Calculated properties

According to DFT (r2SCAN), the neutral Pd vacancy (VPd) (8-fold site) in Sr₂Pd₃InSn₄ [P-4m2] (30-atom supercell) has a D(E) averaged from about 0.4 eV below to about 0.4 eV above EF of 0.414 states/eV per atom.

At the MVS level, a slab model of the (110) surface of B₄CO₄ (~12 Å thick, indexed on the ordered crystal's axes, outermost O replaced by S) shows a calculated band gap of 2.7 eV.

At the M08-HX level, a Sr dopant on a K site (SrK) (6-fold site) in K₃NO₃ [I4cm] (16.7% Sr doping) shows a calculated HOMO-LUMO gap of 0.000 eV, a net μ_spin per cell of 1 μ_B and a largest atomic spin magnetic moment of 0.199 μ_B.

According to DFT (LDA), MnWIr₆ [P-6m2] (remark: not the ground state) has a net magnetic moment μ of 0.3 μ_B/atom.